When a native Si interstitial (Si<sub>i</sub>) in β-trisilicon tetranitride (P6<sub>3</sub>/m) (charge -2, atom: Si with 2 N at 2.21 to 2.54 Å and 4 Si at 2.37 to 2.61 Å, part of the defect) is calculated with r2SCAN ΔSCF (remark: such values missed their lab check; the frozen core may make Si's shifts 10 to 20% too large), the core-level Si 2p binding-energy shift (relative to the perfect crystal) is -5.44 eV, the initial-state part of the Si 2p shift (relative to the perfect crystal) is -4.58 eV and the final-state (screening) part of the Si 2p shift (relative to the perfect crystal) is -0.86 eV.
When MoO2Cl2 adsorbed on a full inhibitor layer of 1,3-dimethylimidazol-2-ylidene (bound by IMe → C5H7N2* + ½ H2; 3.4 per nm²) on clean TiN(100) (cell footprint 1.78 nm²) is calculated with transition-state theory on rev-vdW-DF2//r2SCAN+rVV10 (remark: not checked against measurements; its electronic state is in doubt; with estimated vibrations), the Arrhenius activation energy of molecular desorption (400 °C) is 2.89 eV, the log10 of the rate constant of molecular desorption in s⁻¹ (250 °C) is -8.7, the log10 of the rate constant of molecular desorption in s⁻¹ (400 °C) is -2.5 and the log10 of the rate constant of molecular desorption in s⁻¹ (550 °C) is 1.4.
When the aqueous cleavage of the Si-O bond of SiF3-OSO2OH (a cluster model of SiO2 in sulfuric acid) by HF2⁻ (3 further explicit waters, etchant at 1 mol/L, associative path) is calculated with r2SCAN-D4/SMD//B3LYP-D4 (remark: this method missed its lab check), the Gibbs energy of the reactant complex relative to the separated reactants (25 °C) is -73.4 kJ/mol, the Gibbs energy of the first intermediate relative to the separated reactants (adduct, 25 °C) is -118.1 kJ/mol, the Gibbs energy of the second transition state relative to the separated reactants (Si-O forms, 25 °C) is -99.1 kJ/mol, the Gibbs energy of the second intermediate relative to the separated reactants (adduct, 25 °C) is -115.6 kJ/mol, the Gibbs energy of the third transition state relative to the separated reactants (Si-O breaks and 2 H transfers, 25 °C) is -102.1 kJ/mol and the Gibbs energy of the product complex relative to the separated reactants (25 °C) is -147.6 kJ/mol.
When the transition state of the gas-phase reaction MoOF4 + Si(OH)(OSiH3)3 → MoO(OSi(OSiH3)3)F3 + HF (singlet path; second reactant: a molecular model of a lone silanol; surface modeled: silica) is calculated with ωB97X-D3(BJ), the Mo-F distance (breaking bond) is 2.17 Å, the Mo-F Mayer bond order (breaking bond) is 0.45, the H-O distance (breaking bond) is 1.16 Å, the H-O Mayer bond order (breaking bond) is 0.49, the Mo-O distance (forming bond) is 2.04 Å and the Mo-O Mayer bond order (forming bond) is 0.63.
When the gas-phase EI fragmentation pathway SiH<sub>2</sub>Cl<sub>2</sub> + e⁻ → SiHCl<sub>2</sub> + H⁺ + 2e⁻ is calculated with ωB97M-V//ωB97X-D3(BJ) (remark: not checked against measurements), the thermochemical threshold energy at 0 K is 17.36 eV.
We ran PBEsol + Landauer transport on the Σ25 (710)[001] symmetric tilt grain boundary in fcc Al (remark: the same calculation in r2SCAN missed its lab check) and found that its specific resistance is 0.255 fΩ m², its mean electron reflection probability is 28.2 % and its Landauer conductance per area is 1.104 ×10¹⁵ S/m².
When a Zn atom (bonded to 4 O at 1.88 to 1.98 Å) in reduced-density amorphous InGaZnO<sub>4</sub> (ρ = 5.24 g cm⁻³) (sample 4, generated by quenching, no defect introduced) is calculated with r2SCAN meta-GGA (remark: such values missed their lab check; a learned potential made the glass), the quadrupole coupling C_Q of ⁶⁷Zn is 19.4 MHz and the field-gradient asymmetry η is 0.51.
When an isolated pair of neutral Zn and As atoms (lowest electronic state found, relative to the separate atoms) is calculated with scalar-relativistic Hartree-Fock (remark: not checked against measurements), the interaction energy (1.2 Å apart) is 42.43 eV, the interaction energy (1.3 Å apart) is 28.07 eV, the interaction energy (1.4 Å apart) is 18.85 eV, the interaction energy (1.5 Å apart) is 12.77 eV, the interaction energy (1.6 Å apart) is 8.705 eV and the interaction energy (1.8 Å apart) is 4.156 eV.
We ran DFT (PBEsol) on Ta substituting for Al at the Σ5 (310)[001] symmetric tilt grain boundary in CsCl-type NiAl (one solute atom per 0.78 nm²) (remark: not checked against measurements) and found that its segregation energy from a substitutional site in bulk NiAl (negative if bound) (most stable site) is -0.46 eV.
When an adlayer of (CH3)3CN on Mo(110) (1.12 nm² cell) is calculated with rev-vdW-DF2 (remark: a forced packing, past saturation), the work function (4.5 per nm²) is 3.09 eV and the mean Bader charge per adsorbate (4.5 per nm²) is -0.92 e.
We ran ωB97X-D3(BJ) on the gas-phase ligand exchange MoOCl4 + SiH2Cl2 → MoH(O)Cl3 + SiHCl3 and found that its reaction entropy at 298 K and 1 bar is 12.7 J/(mol K) and its zero-point contribution to the reaction enthalpy is 0.8 kJ/mol.
We ran ωB97M-V//r2SCAN+rVV10 on the reaction MgH* + F* → Mg vacancy + MgHF(g) at a top Mg atom (originally bonded to 5 F) on MgF<sub>2</sub>(110) surface (simulation cell with a 1.58 nm² cross-section parallel to the surface) (remark: not checked against measurements; a state may be metastable) and found that its desorption energy of the etch product is 5.04 eV.